At the DFT-HSE06 level, Si_Zr–Nb_Zr in monoclinic zirconium oxide (q = 0, S = 1/2, approximately C1 symmetry) shows a spin population summed over all Nb atoms of 0.75 electrons, a spin population summed over all O atoms of 0.19 electrons, a spin population summed over all Si atoms of 0.00 electrons and a spin population summed over all Zr atoms of 0.06 electrons.